With DFT-r2SCAN, we obtain for the Hf-Pd-Sn compound HfPd12Sn3 (P4/mmm) a density of 11.78 g cm⁻³, an energy relative to competing phases of 0 meV atom⁻¹, a cohesive energy Ec of 4.69 eV per atom and a DOS(EF) of 0.20 per eV per atom.
Calculations on AuAsSe (Pnma) with r2SCAN+rVV10 yield a density of 7.92 g cm⁻³, an energy relative to competing phases of 160 meV atom⁻¹, a cohesive energy Ec of 3.14 eV per atom and a DOS(EF) of 0.16 per eV per atom.
Calculations on Ca2InSn (Amm2) with DFT-r2SCAN yield a density of 4.23 g cm⁻³, an energy relative to competing phases of 7 meV atom⁻¹, a cohesive energy Ec of 3.15 eV per atom and a DOS(EF) of 0.24 per eV per atom.
Calculations on V2SnC MAX phase (P63/mmc) (no spin) with DFT-r2SCAN yield a density of 7.15 g cm⁻³, a cohesive energy Ec of 5.44 eV per atom and a DOS(EF) of 0.617 per eV per atom.
With DFT-r2SCAN, we obtain for the titanium tin oxide TiSnO4 (Cmmm) a density of 5.67 g cm⁻³, an energy relative to competing phases of 25 meV atom⁻¹ and a cohesive energy Ec of 5.79 eV per atom.
Calculations on the cesium praseodymium zinc telluride CsPrZnTe3 (Cmcm) with DFT-r2SCAN yield a density of 5.13 g cm⁻³ and an energy relative to competing phases of -5 meV atom⁻¹. As measured, CsPrZnTe3 (Cmcm) has a density of 5.379 g/cm³ (orthorhombic, 153 K, calculated from X-ray cell).
Calculations on chalcopyrite MgSiN2 with DFT-r2SCAN yield a density of 3.16 g cm⁻³, an energy relative to competing phases of 33 meV atom⁻¹ and a cohesive energy Ec of 5.33 eV per atom. When MgSiN2 (Pna21) is measured, the density is 3140 kg/m³ (ceramic, 300 K).
With r2SCAN+rVV10, we obtain for ordered AgGa0.5Al0.5O2 (P-3m1) a density of 6.87 g cm⁻³, an energy relative to competing phases of 8 meV atom⁻¹ and a cohesive energy Ec of 4.90 eV per atom.
Calculations on the Cr-Ni compound CrNi5 (C2/m) with r2SCAN+rVV10 yield a density of 8.96 g cm⁻³, an energy relative to competing phases of 46 meV atom⁻¹, a cohesive energy Ec of 4.67 eV per atom and a DOS(EF) of 1.20 per eV per atom.
With r2SCAN+U, we obtain for cubic ZrV2O7 (Pa-3) a density of 2.86 g cm⁻³ and an energy relative to competing phases of -33 meV atom⁻¹. In the lab, ZrV2O7 (Pa-3) shows a density of 3.0223 g/cm³ (cubic, ceramic, 300 K, XRD Rietveld refinement).
Calculations on CdIn2GeN4 (Pmn21) with DFT-r2SCAN yield a density of 6.81 g cm⁻³, an energy relative to competing phases of -3 meV atom⁻¹ and a cohesive energy Ec of 3.72 eV per atom.
Calculations on RuTaO4 (Cmmm) with DFT-r2SCAN yield a density of 8.47 g cm⁻³, an energy relative to competing phases of 114 meV atom⁻¹, a cohesive energy Ec of 6.41 eV per atom and a DOS(EF) of 0.09 per eV per atom.